DFT results

At the HISS level, the O-site F dopant in amorphous InGaZnO (In/Ga/Zn = 2/2/1) (O site originally coordinated by three In at 2.05, 2.07 and 2.14 Å, Fermi level at the CBM, relative to ½F₂ and ½O₂) (remark: a learned potential made the glass; not checked against measurements; one site in one model) shows a formation energy (charge +1) of -0.94 eV.

According to HSE06, near-interface O interstitial in the m-HfO₂(001)/a-SiO₂ stack (2.1 Å into the monoclinic HfO2 from interface 1, bonded to 1 O at charge +2, bonded to 1 Hf + 2 Si at charge -2, Fermi level at the VBM of monoclinic HfO2, against O2 molecules) (remark: one site in one model; not checked against measurements) has a formation energy (charge -1) of 3.40 eV.

According to RPBE//rev-vdW-DF2, CF₃CCHC(CF₃)O adsorbed on θ-CuAl₂(101) (Al/Cu-terminated) (remark: the same calculation in rev-vdW-DF2 missed its lab check) has a formation energy (against H2O(g), CH4(g), HF(g) and H2(g)) of 10.50 eV.

At the HSE06 level, an As vacancy near the Al₂O₃/cation-terminated In₀.₅Ga₀.₅As(001) interface (7.9 Å into the In0.5Ga0.5As from interface 1, the upper cation-terminated (001) face of In0.5Ga0.5As against Al2O3, at a site bonded to 2 Ga + 2 In, Fermi level at the VBM of In0.5Ga0.5As, against grey As) (remark: one site in one model; not checked against measurements) shows a formation energy (charge +1) of 2.20 eV, a formation energy (charge 0) of 2.96 eV and a formation energy (charge -2) of 4.78 eV.

According to optB88-vdW//rev-vdW-DF2, Hf(CpH)(NH2)Cl2 adsorbed on Hf/N-terminated HfN(100) (remark: the same calculation in rev-vdW-DF2 missed its lab check) has a formation energy (against Hf(s), CH4(g), HCl(g), NH3(g) and H2(g)) of -2.63 eV.

According to HISS, an As vacancy near the interface of pseudomorphic Al₀.₂₅Ga₀.₇₅As on GaAs(001) (7.8 Å into the Al0.25Ga0.75As from interface 2, at a site bonded to 1 Al + 3 Ga, Fermi level at the VBM of GaAs, against grey As) (remark: one site in one model; not converged with the cell's size; not checked against measurements) has a formation energy (charge -2) of 6.71 eV and a formation energy (charge -3) of 8.01 eV.

According to r²SCAN, F_i in low-density a-InGaZnO₄ (ρ = 5.24 g/cm³) (site where it relaxes to a fluoride ion in charge state -1, F coordinated to two Zn atoms at 1.96 and 2.01 Å, E_F at the CBM, relative to ½F₂) (remark: a learned potential made the glass; not checked against measurements; one site in one model) has a formation energy (charge -1) of -3.52 eV.

At the r²SCAN+rVV10//rev-vdW-DF2 level, atomic O adsorbed on Ir(211) precovered with 1.6 hfac per nm² (1.82 nm² cell, hfac: hexafluoroacetylacetonate) (remark: the same calculation in rev-vdW-DF2 missed its lab check on clean surfaces) shows a formation energy (against H2O(g) and H2(g)) of 0.05 eV.

According to r²SCAN, O vacancy in the vicinity of the a-HfO₂/a-La₂O₃ interface (2.2 Å deep in a-HfO₂ from interface 2, bonded to 4 Hf, for E_F at the valence band edge of a-La₂O₃ and O₂ molecules as the reservoir) (remark: one site in one model; the defect moves or rebonds away from this site; not converged with the cell's size; a lower structure may be missing; not checked against measurements) has a formation energy (charge +2) of 0.77 eV.

According to r²SCAN, an interstitial O2 molecule in amorphous In-Zn oxide (In:Zn = 2:1) (at a site beside a void where it rests at charge 0 as a triplet O2 molecule, with O bonded to Zn at 2.45 Å, and O bonded to In at 2.59 Å, Fermi level at the conduction band minimum, against O2 gas) (remark: a learned potential made the glass; not checked against measurements, and a related check on crystals missed; without dispersion; one site in one model; in a larger cell the conduction band may take its electrons) has a formation energy (charge -2) of 1.15 eV.

According to r²SCAN, interstitial O in amorphous In-Ga-Zn oxide (In:Ga:Zn = 2:1:3) (at a site where it rests at charge 0 as a peroxide ion, with O bonded to Ga at 1.91 Å, In at 2.38 Å, and O bonded to Zn at 2.01 Å, Zn at 2.02 Å, Zn at 2.15 Å, Fermi level at the conduction band minimum, against ½O2) (remark: a learned potential made the glass; not checked against measurements, and a related check on crystals missed; one site in one model; includes a lasting rearrangement of the glass) has a formation energy (charge -2) of -0.57 eV.

At the r²SCAN+rVV10//rev-vdW-DF2 level, RhO(CH2CHCHCH2) adsorbed on Rh(100) (remark: the same calculation in rev-vdW-DF2 missed its lab check) shows a formation energy (against Rh(s), CH4(g), H2O(g) and H2(g)) of 3.39 eV.

At the RPBE//rev-vdW-DF2 level, CH₃CH₂O on C₂H₅/Ru(0001) at a precoverage of 4.9 C₂H₅/nm² (simulation cell of 1.02 nm² in the surface plane) (remark: the same calculation in rev-vdW-DF2 missed its lab check on clean surfaces; the layer has a lower arrangement that the search missed; the search may have missed a lower arrangement of the layer) shows a formation energy (against CH4(g), H2O(g) and H2(g)) of 2.54 eV and a change in adsorption energy from the clean surface (positive if weaker) of 0.70 eV.

According to rev-vdW-DF2, Ni(dmap) adsorbed on Al-terminated Ni2Al3(10-11) (dmap: 1-dimethylamino-2-propoxide) (remark: this method missed its lab check) has a formation energy (against Ni(s), CH4(g), H2O(g), NH3(g) and H2(g)) of 1.63 eV.

At the RPBE//rev-vdW-DF2 level, H(ads) on RuAl(110), Al/Ru-terminated (remark: the same calculation in rev-vdW-DF2 missed its lab check) shows a formation energy (against H2(g)) of -0.53 eV.

According to r²SCAN, the H interstitial at Si₃N₄/polar Al₀.₂₅Ga₀.₇₅N interfaces (0.1 Å into the amorphous Si3N4 from interface 2, the N face, (000-1), of Al0.25Ga0.75N against Si3N4, bonded to 1 N at charge +1, bonded to 1 Si at charge -1, Fermi level at the VBM of Al0.25Ga0.75N, against H2 molecules) (remark: one site in one model; the H stays a proton, with its electrons on the stack's own atoms; not checked against measurements) has a formation energy (charge 0) of 0.27 eV.